First-principles data

CaGaBSnO6 in R3 was studied in PBEsol, where its average electronic part of the relative permittivity equals 3.694, its directionally averaged long-wavelength refractive index equals 1.922 and its optical anisotropy Δn (n_e − n_o) equals -0.170.
Within MS-B86bl, Be4B in P4/nmm is found to have an electronic density of states near the Fermi level (within about 0.4 eV) of 0.083 states/eV per atom.
Within HSEsol, the (100) surface of PrSF in P4/nmm (3.9 Å film) is found to have a largest local magnetic moment (spin contribution) of 1.925 μ_B.
Within SevenNet-l3i5 (machine-learned potential), Sc3MgO in Pm-3m is found to have a V/N of 18.0 Å³/atom.
Na4MoN2SO in P1 was studied in PBEsol, where its theoretical bandgap equals 2.02 eV.
Within HISS+SOC, Na2PtS2 in Immm is found to have a theoretical E_g^dir of 3.190 eV and a hole eff. mass (directional harmonic avg.) of 1.050 m0.
Within r²SCAN+rVV10, Fe6In2SnPb3 in Imm2 (remark: not the ground state) is found to have a theoretical bandgap of 0.00 eV.
Within r2SCAN, the (11-20) facet of silver indium selenide in R3m (8.6 Å film) is found to have an ionization potential of 5.69 eV.
A (110) film of Y2RuCo (about 7 Å thick, with Cu for the outermost Co) was studied in r2SCAN, where its electronic density of states near the Fermi level (within about 0.2 eV) equals 0.782 states/eV per atom.
Within r2SCAN, a tantalum substitutional on zirconium (Ta(Zr)) (site 1 of 2) in Zr2WTi2C5 in R3m (1 in 8) is found to have an electronic density of states near the Fermi level (within about 0.4 eV) of 0.249 states/eV per atom.
The (110) surface of BaAgAlH6 in F-43m (5.4 Å film) was studied in PET-MAD-S 1.6 (machine-learned potential), where its surface energy σ equals 0.38 J m⁻².
A two-dimensional structure of HfTeSe4 in P2/m (4 layers) was studied in LDA, where its m_e* equals 0.15 m0.